Computed values

| Compound | Space group | Theory | Electron effective mass m* [m_0] |
|---|---|---|---|
| ordered Ge<sub>1.5</sub>Si<sub>1.5</sub>N<sub>4</sub> | P-6 | MS2 | 0.34 |